PBE0+SOC gives ordered PbSn$_{2}$Te$_{1.5}$Se$_{1.5}$ (#12) (remark: doubtful: it includes the strain energy of another functional's geometry) an E$_{mix}$ (ref. PbSn$_{2}$Te$_{3}$ and PbSn$_{2}$Se$_{3}$, both Immm) of 18.12 meV/atom.